Calculated properties

the aqueous cleavage of the Si-O bond of Si(OSiH3)F2-OSiH3 (a cluster model of SiO2) by NH2O⁻ (3 further explicit waters, etchant at 1 mol/L, associative path) was studied in ωB97M-V/SMD//B3LYP-D4 (remark: this method missed its lab check), where its Gibbs energy of the product complex relative to the separated reactants (25 °C) equals -39.5 kJ/mol.